DFT results

bare TiN(100) slab, reaction MoCl5 → MoCl4* + Cl* at a full inhibitor layer of imidazole (bound by imidazole → C3H3N2* + ½ H2; 3.9 per nm²), 1.78 nm² supercell, gas pressure 10 Pa / transition-state theory on rev-vdW-DF2//r2SCAN+rVV10 (remark: not checked against measurements; from a constrained structure, not a true saddle; other bonds change too; the product can fall back, so it assumes a further step that takes 1 s; with estimated vibrations) / log10 of net reaction events per site per second at 250 °C, disregarding competing reactions: 1.9 / log10 of net reaction events per site per second at 400 °C, disregarding competing reactions: -1.9 / log10 of net reaction events per site per second at 550 °C, disregarding competing reactions: -4.2